First-principles data

Task: estimate the r2SCAN result for an In atom (bonded to 6 O; 3.74 Å from the defect) at interstitial H (charge -1; as H on metal; nearest metals Ga at 1.6 Å, Zn at 3.0 Å, In at 3.0 Å, Zn at 3.1 Å and Ga at 3.2 Å) in amorphous phase of InGaZnO4 (270 K/ps quench) (remark: such values missed their lab check, which had only other elements; a learned potential made the glass; usually not the lowest form at this charge; includes a lasting rearrangement of the glass).
Answer: quadrupole coupling C_Q of ¹¹⁵In -307 MHz and field-gradient asymmetry η 0.51

Task: estimate the HSE06 on r2SCAN geometries result for an In atom (bonded to 5 O at 2.07 to 2.19 Å) in a-InGaZnO (In:Ga:Zn = 2:1:1) (defect-free, melt-quenched sample 5) (remark: such values missed their lab check, which had only other elements; a learned potential made the glass; the sign means little, as η is near 1).
Answer: quadrupole coupling C_Q of ¹¹⁵In -216 MHz

Task: estimate the LAK on r2SCAN geometries result for an In atom (bonded to 5 O; 3.88 Å from the defect) at an O vacancy holding two H (charge +2; as one H on metal and a hydroxyl; the missing O was bonded to 3 In and 1 Zn; nearest metals In at 2.0 Å, Zn at 2.1 Å, In at 2.3 Å, In at 2.7 Å and Ga at 3.1 Å) in a-InGaZnO (In:Ga:Zn = 4:2:3) (remark: such values missed their lab check, which had only other elements; a learned potential made the glass).
Answer: quadrupole coupling C_Q of ¹¹⁵In -230 MHz

Q: What does r2SCAN give for an In atom (bonded to 5 O at 2.04 to 2.26 Å) in amorphous In-Ga-Zn oxide (In:Ga:Zn = 4:1:1) (defect-free, quenched sample 1) (remark: such values missed their lab check, which had only other elements; a learned potential made the glass)?
A: The quadrupole coupling C_Q of ¹¹⁵In is 226 MHz and the field-gradient asymmetry η is 0.72.

Task: estimate the r2SCAN result for an In atom (bonded to 6 O; 3.40 Å from the defect) at an O vacancy holding two H (charge 0; as two H on metals; the missing O was bonded to 4 In; nearest metals In at 1.8 Å, In at 2.4 Å, In at 2.5 Å, In at 3.1 Å and In at 3.7 Å) in In2O3 in the amorphous phase (remark: such values missed their lab check, which had only other elements; a learned potential made the glass; the sign means little, as η is near 1).
Answer: quadrupole coupling C_Q of ¹¹⁵In 89 MHz and field-gradient asymmetry η 0.93

Q: What does r2SCAN with semicore states give for an In atom (bonded to 6 O at 2.07 to 2.41 Å) in a-InGaZnO (In:Ga:Zn = 3:1:2) (defect-free, melt-quenched sample 4) (remark: such values missed their lab check, which had only other elements; a learned potential made the glass)?
A: The quadrupole coupling C_Q of ¹¹⁵In is 240 MHz.